* Ag1 Na1 Si1 Te4 Zn1 (space group I-4): PET-OMat-S (machine-learned potential) V/N 32.3 Å3/atom